Calculated properties

| Crystal | Space group | Case | Functional | Remark | Result |
|---|---|---|---|---|---|
| C14H20CuF12N2O2 | P2/c | - | DD-RSH-CAM | - | largest spin moment on one atom 0.878 μB |
| CdMnS2 | Cm | (100) in-plane biaxial strain of +1%, no out-of-plane cell relaxation | GGA-PBEsol | - | largest spin moment on one atom 4.118 μB; energy relative to the unstrained cell 1.751 meV/atom; mean in-plane stress, positive in tension 1.343 GPa |
| Gd3SbO3 | C2/m | 20 GPa | r²SCAN | not the ground state | largest spin moment on one atom 6.879 μB |
| alpha-O | C2/m | initial symmetry C2/m | OFR2 | - | largest spin moment on one atom 0.809 μB |
| U3O8 | Cmmm | (010) in-plane biaxial strain of +2.25%, no out-of-plane cell relaxation | PBEsol+U | - | largest spin moment on one atom 1.052 μB |
| SrMnWO6 | P312 | - | HSE | - | largest spin moment on one atom 2.763 μB |
| C30H15IN9 | P1 | 4 GPa | LDA | - | largest spin moment on one atom 0.000 μB |
| SrFeBi2O6 | R3 | spins up-up-down | sX-LDA | - | largest spin moment on one atom 4.536 μB |
| BaMn2F6 | P-31m | - | r²SCAN | - | largest spin moment on one atom 4.612 μB |
| CuMoO4-III | - | - | r²SCAN | - | largest spin moment on one atom 0.666 μB |
| Cs2InCrBr6 | Fm-3m | - | GGA-PBEsol | not the ground state | largest spin moment on one atom 2.916 μB; Poisson's ratio (Hill average) 0.297; longitudinal speed of sound in a polycrystal 2.750 km/s; transverse speed of sound in a polycrystal 1.478 km/s; elastic Debye temperature 152.7 K |
| LiCrSe2 | P-3m1 | - | PBEsol+SOC | - | largest spin moment on one atom 2.931 μB; largest orbital moment on one atom, in size 0.005 μB |
| TiAgF6 | P-1 | - | SCAN | - | largest spin moment on one atom 0.679 μB |
| SrCaIrGaO6 | Cm | ε_[001] = -1%, uniaxial | GGA-PBEsol | - | largest spin moment on one atom 0.887 μB; energy relative to the unstrained cell 0.813 meV/atom; uniaxial stress, positive in tension -2.068 GPa |
| NaAgRuCl6 | P312 | - | HLE17 | doubtful: the cells may be in different spin or electronic states, so their differences needn't come from the stated change | largest spin moment on one atom 1.436 μB |
| SrCrO2 | P4/mmm | +1% biaxial strain parallel to (100) | vdW-DF2 | - | largest spin moment on one atom 3.134 μB |